Calculated properties

Compound & System & Theory & Remark & Result \\
\hline
SiO₂ (amorphous, dried, strained exposed Si, 1.4 free OH/nm²) & reaction BCl3 → BCl2* + Cl*, 10 Pa gas pressure, 1.45 nm² cell & transition-state theory on ωB97M-V//r²SCAN+rVV10 & r2SCAN+rVV10 missed its lab check on sticking probabilities; one patch of a glass that a learned potential made; the product can fall back, so it assumes a further step that takes 1 s; the slab has a lower form & log10 of the net rate per site in s⁻¹, ignoring competing reactions (150 °C) 3.1; log10 of the net rate per site in s⁻¹, ignoring competing reactions (250 °C) 2.6; log10 of the net rate per site in s⁻¹, ignoring competing reactions (350 °C) 2.1; log10 of the net rate per site in s⁻¹, ignoring competing reactions (450 °C) 0.8 \\
Ru (0001), bare & reaction Hf(NEtMe)4 → Hf(NEtMe)3* + NEtMe* (Hf(NEtMe)4 = tetrakis(ethylmethylamido)hafnium) at a full inhibitor layer of acetylacetone (enol) (bound by Hacac → C5H7O2* + ½ H2; 2.5 per nm²), less one molecule per cell,, 10 Pa gas pressure, 1.57 nm² cell & transition-state theory on r²SCAN+rVV10 & not checked against measurements; from a constrained structure, not a true saddle; other bonds change too; the product can fall back, so it assumes a further step that takes 1 s; with estimated vibrations & log10 of the net rate per site in s⁻¹, ignoring competing reactions (150 °C) -11.6; log10 of the net rate per site in s⁻¹, ignoring competing reactions (250 °C) -13.3; log10 of the net rate per site in s⁻¹, ignoring competing reactions (350 °C) -14.4 \\
β-Si₃N₄(0001) surface terminated with 6.0 OH nm⁻² and 6.0 NH nm⁻² & reaction EtOH → OEt* + H* (by O-H scission, opening one of the surface's Si-N bonds; EtOH = ethanol), 10 Pa gas pressure, 1.50 nm² cell & transition-state theory on HSE06-D3(BJ)//r²SCAN+rVV10 & r2SCAN+rVV10 missed its lab check on sticking probabilities; the product can fall back, so it assumes a further step that takes 1 s; the slab has a lower form; with estimated vibrations & log10 of the net rate per site in s⁻¹, ignoring competing reactions (150 °C) -19.0; log10 of the net rate per site in s⁻¹, ignoring competing reactions (250 °C) -17.0; log10 of the net rate per site in s⁻¹, ignoring competing reactions (350 °C) -16.4; log10 of the net rate per site in s⁻¹, ignoring competing reactions (450 °C) -15.9 \\